When an O atom (bonded to 1 In and 3 Zn; 2.78 Å from the defect) at interstitial H (charge +1; as a hydroxyl; nearest metals Zn at 2.4 Å, Zn at 2.5 Å, Zn at 2.5 Å, In at 2.6 Å and In at 2.7 Å) in amorphous indium gallium zinc oxide with an atomic ratio of In:Ga:Zn = 5:1:3 is calculated with LAK on r2SCAN geometries (remark: such values missed their lab check; a learned potential made the glass; the structure isn't a minimum in HSE06; includes a lasting rearrangement of the glass), the ¹⁷O quadrupolar coupling constant C_Q is -1.97 MHz. When an individual Ga atom on the (110) surface of W is calculated with transition-state theory on r2SCAN+rVV10 (remark: this method missed its lab check on barriers), the Γ_hop per path in the easiest direction at 25 °C is 3100 s⁻¹, the Γ_hop per path in the easiest direction at 100 °C is 200000 s⁻¹, the Γ_hop per path in the easiest direction at 250 °C is 2.3e+07 s⁻¹ and the Γ_hop per path in the easiest direction at 400 °C is 3.2e+08 s⁻¹. We ran ωB97M-V/SMD//B3LYP-D4 on Si–Ge bond cleavage in SiH2(GeH3)-GeH3 (a cluster model of SiGe) by NH2O⁻ in aqueous solution (3 further explicit waters, etchant at 1 mol/L, associative path) (remark: this method missed its lab check; no saddle was found, so a constrained structure stands in for it; in ωB97M-V/SMD it lies below a neighboring minimum, so is no barrier from that side) and found that its ΔG‡(TS2) with respect to the separated reactants for Si–Ge bond scission at 25 °C is 8.4 kJ mol⁻¹. When an O atom (bonded to 1 Ga and 3 Zn at 1.97 to 2.00 Å) in amorphous Ga-Zn oxide (Ga:Zn = 1:2) (defect-free, quenched sample 6) is calculated with r²SCAN (remark: such values missed their lab check; a learned potential made the glass), the ¹⁷O quadrupolar coupling constant C_Q is -1.95 MHz and the electric field gradient asymmetry parameter is 0.51. When the band of the antisymmetric Ti-Cl stretch of Cl bonded to Ti (mixed with the bend of OH bonded to Hf and Ti; Hf-O stretch of OH bonded to Hf and Ti; the higher in wavenumber of 2 such; one mode per cell) at the reacting site after the step Hf-O-H* + TiCl4 → Hf-O-TiCl3* + HCl (earlier: HfCl4 binds at O-H and loses Cl as HCl, then H2O replaces the grafted group's Cl with OH, releasing HCl (three times)) on hydroxylated α-cristobalite SiO2(101) (single silanols, 4.9 OH/nm²) (1.6 nm² cell) is calculated with rev-vdW-DF2 (remark: such values missed their lab check in r2SCAN+rVV10; the product may have lower forms), the harmonic frequency ω is 480 cm^-1. When Re in P63/mmc is calculated with RPBE on rescaled r2SCAN geometries (remark: not checked against measurements), the ballistic conductance per cross-sectional area of the bulk crystal for [11-2-3] transport at 300 K is 1.38 ×10¹⁵ S/m². We ran transition-state theory on r2SCAN+rVV10 on the reaction SiH3(g) + H* → SiH4(g) (abstraction by a radical) at a surface Si atom that is rebonded to a step on H/Si(001)-(2×1) with rebonded SB-type steps (4.73 nm² cell) (remark: this method missed its lab check on barriers; a barrierless path may exist) and found that its log10 r (r in s⁻¹ per free site), from the gas phase at 1 Torr and 400 °C is 4.8, its log10 r (r in s⁻¹ per free site), from the gas phase at 1 Torr and 600 °C is 4.7 and its log10 r (r in s⁻¹ per free site), from the gas phase at 1 Torr and 800 °C is 4.8. We ran HSE06 on r2SCAN geometries on an In atom (bonded to 5 O; 3.89 Å from the defect) at interstitial H (charge -1; as a hydroxyl; nearest metals Zn at 2.6 Å, In at 2.7 Å, Ga at 2.8 Å, Zn at 2.8 Å and In at 2.8 Å) in amorphous indium gallium zinc oxide with an atomic ratio of In:Ga:Zn = 5:1:6 (remark: such values missed their lab check, which had only other elements; a learned potential made the glass; it may ionize in a larger cell; metals trap two of the electrons, and in HSE06 such forms are almost never as stable as charge +1) and found that its nuclear quadrupole interaction constant C_Q(¹¹⁵In) is 188 MHz. When the band of the N-H stretch of NH bonded to Hf and Si (one mode per cell) at the reacting site after the step N-H* + Hf(NMe2)4 → N-Hf(NMe2)3* + HNMe2 on amorphous Si3N4 surface terminated with 4.3 NH2 and 4.3 NH groups per nm² (1.2 nm² cell) is calculated with PBEsol (remark: not checked against measurements; one small patch, and a learned potential made the glass; the product may have lower forms), the IR intensity per cell with the field normal to the surface is 0.9 km/mol. We ran r²SCAN on an O atom (neighbours Ga at 1.81 Å (which has 4 O), Ga at 2.01 Å (6 O), In at 2.22 Å (3 O); 3.68 Å from the defect) at an O vacancy holding one H (charge -1; as H on metal; the missing O was bonded to 1 In and 2 Ga; nearest metals Ga at 1.6 Å, Ga at 2.0 Å, In at 2.2 Å, Ga at 3.3 Å and Ga at 3.3 Å) in a-InGaO (In:Ga = 1:5) (remark: such values missed their lab check; a learned potential made the glass; metals trap two of the electrons, and in HSE06 such forms are almost never as stable as charge +1; the sign means little, as η is near 1) and found that its ¹⁷O quadrupolar coupling constant C_Q is -4.99 MHz and its electric field gradient asymmetry parameter is 0.92. We ran HSE06 on the bismuth–bismuth complex (Bi_{Ge}–Bi_{Ge}) in diamond-cubic Ge (in its lowest form at each charge) and found that its ΔE^f (q = 0, hydrostatic, ΔV/V0 = -1.5%) is 213 meV, its ΔE^f (q = 0, hydrostatic, ΔV/V0 = +1.5%) is -209 meV, its formation energy relative to the unstrained crystal at -2% biaxial strain in the (001) plane, most stable orientation, defect charge 0 is 352 meV, its formation energy relative to the unstrained crystal at +2% biaxial strain in the (001) plane, most stable orientation, defect charge 0 is -382 meV, its formation enthalpy change of the defect in charge state 0 with uniaxial loading along [110] to -1% strain, preferred orientation is 76 meV and its formation enthalpy change of the defect in charge state 0 with uniaxial loading along [110] to +1% strain, preferred orientation is -104 meV. We ran HSE06-D3(BJ)//r2SCAN+rVV10 on the reaction Ba(OCH3)2* → Ba vacancy + Ba(OCH3)2(g) at a top Ba atom (originally bonded to 7 F) on BaF2(111) (1.48 nm² cell) (remark: not checked against measurements) and found that its ΔE_des of the etch product is 5.70 eV. We ran HSE06 on r2SCAN+rVV10 geometries on a free-standing (010) film of 6 cation layers cut from monoclinic (P21/c) Hf0.5Zr0.5O2 (Hf and Zr in alternate planes, with 2 × (O replaced by 2 F) on each face per 27 Å² cell) (remark: not checked against measurements) and found that its magnitude of the vacuum-level offset between the two faces is 0.91 eV and its ionization potential change ΔI compared with the bare slab (bulk valence band top to vacuum level, both faces averaged) is 0.53 eV. We ran HSE06 on r2SCAN geometries on a Zn atom (bonded to 3 O at 1.86 to 2.09 Å) in amorphous Ga-Zn oxide (Ga:Zn = 1:1) (defect-free, quenched sample 6) (remark: such values missed their lab check; a learned potential made the glass) and found that its ⁶⁷Zn quadrupole coupling C_Q (eQV_zz/h) is 47.1 MHz. We ran G0W0@ωB97X-D3(BJ)//ωB97X-D3(BJ) on gaseous IrCp(NH3) (name: ammine(cyclopentadienyl)iridium) (remark: not checked against measurements) and found that its vertical ionization energy from occupied level 1 (counted from the HOMO, degenerate levels as one) is 5.8 eV, its vertical ionization energy from occupied level 2 (counted from the HOMO, degenerate levels as one) is 6.5 eV, its vertical ionization energy from occupied level 3 (counted from the HOMO, degenerate levels as one) is 6.6 eV, its vertical ionization energy from occupied level 4 (counted from the HOMO, degenerate levels as one) is 7.0 eV, its vertical ionization energy from occupied level 5 (counted from the HOMO, degenerate levels as one) is 7.2 eV and its vertical ionization energy from occupied level 6 (counted from the HOMO, degenerate levels as one) is 7.4 eV. We ran transition-state theory on r2SCAN+rVV10 with PBEsol's prefactor on an isolated Pd adatom at the A-type step (square microfacet) of Rh(111) (remark: this method missed its lab check on barriers; the slab's magnetism may be an artefact) and found that its per-path rate constant for hopping along the foot of the step at 25 °C is 14000 s⁻¹, its per-path rate constant for hopping along the foot of the step at 100 °C is 710000 s⁻¹, its per-path rate constant for hopping along the foot of the step at 250 °C is 6.1e+07 s⁻¹ and its per-path rate constant for hopping along the foot of the step at 400 °C is 7.2e+08 s⁻¹. When interstitial N in alpha-Al2O3 in R-3c (net spin 1 μB at charge +2 and 2 μB at charge +1) is calculated with r²SCAN (remark: the same atoms are lower as another defect; this method missed its lab check), the transition level ε(2+/+) measured from the VBM is 1.15 eV and the transition level ε(2+/+) measured down from the CBM is 6.00 eV. When the reaction Co(iPr-dad)2* → Co(CH3CH(CH3)NCHCNCH(CH3)CH3)(iPr-dad)* + H* on Si-terminated CoSi2(111) precovered with 6.1 H per nm² (1.49 nm² cell, iPr-dad: 1,4-diisopropyl-1,4-diazabutadiene) is calculated with harmonic transition-state theory on RPBE//rev-vdW-DF2 (remark: any barrier to entering the layer is left out; may be too fast, as any rise to the separated fragments isn't counted), the log10 γ (reaction probability per gas-phase collision with the surface, no blocking by the layer, 300 °C) is -22.3. We ran r2SCAN on r2SCAN+rVV10 geometries on an N atom (in C12H33HfN4; bonded to H, 2 C and Hf) of reacted Hf(NEtMe)4 (turned into C12H33HfN4 (with H from the slab, on Hf and O)) on hydroxylated m-HfO2(-111) with 2.3 terminal OH, 2.3 bridging OH and 2.3 H2O per nm² (coverage 0.76 per nm²) (remark: other products may be lower) and found that its Bader effective charge of nitrogen in the ground state is -1.17 e, its Bader charge of N with the core hole (hole charge included) is -1.20 e and its adsorbate Bader electron gain in the core-hole state (overstates charge transfer) is 0.10. When a surface Cu atom (bonded to 8 Cu, and to Hf of the adsorbate; 0.3 Å below the adsorbate-free surface's top heavy atom) beside intact adsorbed HfCl4 on bare (100)-oriented copper surface (coverage 0.99 per nm²) is calculated with r2SCAN ΔSCF on r2SCAN+rVV10 geometries (remark: its lab check passed, but had no case like this), the binding energy of the Cu 2p3/2 photoemission line (zero at the Fermi level, calibrated using one measured line) is 933.28 eV, the Cu 2p3/2 binding energy shift relative to the substrate peak is 0.48 eV, the Cu 2p3/2 core-level shift excluding final-state screening, relative to the same line of the substrate is 0.71 eV and the final-state contribution to the Cu 2p3/2 core-level shift relative to the substrate peak is -0.23 eV. When one H sitting in an O vacancy of amorphous In-Ta oxide having In:Ta = 5:1 (mean over sites, Fermi level at the conduction band minimum, against ½O2 and ½H2) is calculated with HSE06 (relaxed in HSE06) (remark: a learned potential made the glass; not checked against measurements; single trapped electrons weren't searched, and may be lower in hybrids; at some sites another trap is over 1 eV lower), the energy required to form the defect in charge state -1 is 4.54 eV. We ran harmonic transition-state theory on RPBE//rev-vdW-DF2 on the reaction SiCl3N(CH3)2* → SiCl2N(CH3)2* + Cl* on Si-terminated HfSi(210) (axes b < c < a) (remark: the reactant is unbound in this method, so this means little) and found that its log₁₀ of the forward rate constant kf (s⁻¹) at 200 °C is 9.7, its log₁₀ of the forward rate constant kf (s⁻¹) at 300 °C is 10.1 and its log₁₀ of the forward rate constant kf (s⁻¹) at 400 °C is 10.4. We ran ωB97M-V/C-PCM//B3LYP-D4 on the wet-etch step in which HF in water breaks the In-N bond of the InN cluster model In(OH)2(H2O)-NH2 (3 further explicit waters, etchant at 1 mol/L, a path on which the metal first binds the new group) (remark: this method missed its lab check; includes the metal's uptake of water; the metal may hold too few waters) and found that its G(product complex) − G(separated reactants) at 25 °C is -29.1 kJ mol⁻¹. We ran rev-vdW-DF2 on the reaction Ti(CH3)2Cp2* + H* → Ti(CH3)Cp2* + CH4* on N/Ti-terminated TiN(100) (remark: this method puts whole depositions too far uphill) and found that its ΔE of reaction with adsorbates at infinite separation is -1.48 eV.